First-principles data

compound; space group; system; method; remark; activation energy for Al-vacancy-mediated diffusion at equilibrium under Os-rich conditions, referenced to the most stable site [eV]; equilibrium E_a for Al-vacancy-assisted diffusion from the ground-state site, Al-rich [eV]
OsAl; Pm-3m; dissolved Mn, rich limits set by the pure elements or spontaneous vacancies, ignoring other compounds; PBEsol on r²SCAN geometries; the same calculation in r2SCAN missed its lab check; 7.15; 9.04